Calculated properties

Calculations on orthorhombic MoVSi₂ (#65) with DFT (PBE) yield a ΔEf of -0.16 eV atom⁻¹.